Computed values

With r2SCAN+rVV10, we obtain for HfSn4Se10 in P-3m1 a cell volume per atom of 26 A^3/atom.
Calculations on ordered Hf0.5Ti0.5Zr2In2 in P4/m with HSE yield a cell volume per atom of 23 A^3/atom.